With r²SCAN + T-matrix, we obtain for an In substitutional on Ga in beta-Ga₂O₃ in C2/m, #12 (octahedral Ga site, neutral) (remark: not checked against measurements) a lowest resonant phonon-scattering frequency (sharp or broad, from the scattering phase shifts) of 3.2 THz.

Calculations on SiMe3(NMe2) adsorbed on fluorinated monoclinic ZrO2(001), with 7.5 bridging F per nm² (coverage 0.93 per nm², intact) with r²SCAN+rVV10 (remark: not checked against measurements) yield an adsorption energy (negative if bound) of -1.25 eV.

Calculations on the reaction 5 Ti(CH3CH(CH3)O)4(g) + 3 Si2H6(g) → Ti5Si3(s) + 20 CH3C(CH3)O(g) + 13 H2(g) + 3 SiH4(g) with optB88-vdW//rev-vdW-DF2 (remark: this method missed its lab check, putting depositions too far uphill) yield an electronic reaction energy of 30.55 eV, a reaction free energy with each gas at 1 bar (200 °C) of 6.84 eV, a reaction free energy with each gas at 1 bar (300 °C) of 2.66 eV and a reaction free energy with each gas at 1 bar (400 °C) of -1.51 eV.

With r²SCAN molecular dynamics, we obtain for the recoil ejection of ZnCl from the surface of wurtzite ZnO(101̄0), initially bare, with O replaced by 2 Cl at 0.7 per nm² (kick along the outward normal to the group ZnCl as a whole with ligands that it shared with its neighbours, which has 2 Zn-O, 1 Zn-Cl and 1 Cl-Zn bonds to the surface and whose Zn lies 1.71 Å below the highest atom, 1.34 nm² cell at 0 K, one trajectory after a recoil of 7.225 eV, the departing fragment being the kicked atoms with any ligands that hung on them, less any that have broken away) (remark: may be off, as the trajectory didn't conserve energy well) a magnetic moment within the departing fragment's atomic spheres (at 15.16 fs) of 0.00 μB, a magnetic moment within the departing fragment's atomic spheres (at 31.61 fs) of 0.00 μB, a magnetic moment within the departing fragment's atomic spheres (at 49.61 fs) of 0.00 μB, a magnetic moment within the departing fragment's atomic spheres (at 70.61 fs) of 0.00 μB, a magnetic moment within the departing fragment's atomic spheres (at 103.6 fs) of 0.00 μB and a magnetic moment within the departing fragment's atomic spheres (at 157.6 fs) of 0.00 μB.

Calculations on solid C12H24B3N3 (SMILES C1CCN2B(C1)N1CCCCB1N1CCCCB21) (molecular crystal, space group C2/c, 4 formula units per primitive cell, an ordered model of a disordered crystal) with rev-vdW-DF2 (remark: this method missed its lab check on differences between like compounds; this functional's sublimation energies depend on the pseudopotentials) yield a static sublimation energy (no vibrations) of 124.6 kJ/mol, a sublimation enthalpy at 298 K (estimated as the static energy minus 2RT) of 119.6 kJ/mol, an energy to separate the crystal into unrelaxed molecules of 127.7 kJ/mol and an energy change of a free molecule on relaxing from its shape in the crystal of -3.1 kJ/mol.

With PBEsol, we obtain for interstitial Zn (Znᵢ) diffusion in zincblende GaAs in F4̄3m, #216 (path: the lowest for long-range travel, charge 0) (remark: a rival form or path lies close; the same calculation in r2SCAN missed its lab check) a migration volume (positive if pressure raises the barrier) of 0.5 Å³, a slope of the migration barrier with tensile biaxial strain in the (001) plane (minimum over orientations) of -27 meV/%, a slope of the migration barrier with tensile biaxial strain in the (001) plane (maximum over orientations) of 48 meV/%, a slope of the migration barrier with tensile strain under uniaxial stress along [110] (minimum over orientations) of -23 meV/% and a slope of the migration barrier with tensile strain under uniaxial stress along [110] (maximum over orientations) of 24 meV/%.

Calculations on the etch step (*N)2Si(OH)2 + H2O(g) + NH3(g) → (*N)Si(OH)3 + *NH + NH3(g) (H2O breaking the Si-N back bond, with NH3 as the proton's relay; once the site has reacted with 1 H2O; the site also has a dative bond to *NH2) on NH₂/NH-terminated β-Si₃N₄(0001) (6.0 and 6.0 nm⁻², respectively) (1.50 nm² cell) with ωB97M-V//r²SCAN+rVV10 (remark: not checked against measurements) yield a co-adsorption energy of both molecules before reaction (negative if bound) of -0.93 eV.

Calculations on one F atom replacing one O atom in amorphous In-Ga-Zn oxide (In:Ga:Zn atomic ratio 3:2:1) with HISS (remark: a learned potential made the glass; not checked against measurements; a lower hop is often missed; one hop doesn't show how mobile it is) yield a standard deviation over sites of the lowest single-hop barrier (charge +1, F moves to another place) of 0.59 eV.

With r²SCAN ΔSCF, we obtain for an O atom (neighbours Ga at 1.91 Å (which has 3 O), Zn at 1.94 Å (4 O), Zn at 2.11 Å (4 O), Zn at 2.13 Å (4 O); 2.37 Å from the defect) at an O vacancy (charge 0; the missing O was bonded to 2 Ga and 1 Zn; nearest metals Ga at 1.4 Å, Ga at 1.5 Å, Zn at 2.1 Å, Zn at 3.1 Å and Ga at 3.1 Å) in a-GaZnO (Ga:Zn = 2:1) (remark: not checked against measurements; a learned potential made the glass) a core-level O 1s binding-energy shift (relative to its element's mean in the defect-free film) of -0.09 eV.

Calculations on Ti2AlN in P63/mmc (MAX-phase structure, in shear on (0001) along [2-1-10], other stresses relaxed) with PBEsol (remark: the same calculation in r2SCAN missed its lab check) yield an ideal shear strength (first peak of the true stress) of 13.6 GPa.

Calculations on Y diffusion in bulk fcc Rh with RPBE (remark: the same calculation in r2SCAN missed its lab check) yield a migration barrier of the pair of substitutional Y and a vacancy on Rh sites of 1.66 eV.

Calculations on an As dangling bond (backed by two Ga and one Al) with O in place of the As near the interface of Al2O3 on As-terminated GaAs(001) (1.0 Å into the GaAs from interface 2, the lower As-terminated (001) face of GaAs against Al2O3) with r2SCAN (remark: one site in one model; shallow levels aren't counted) yield a stable charge across the gap of GaAs of 0.00 e.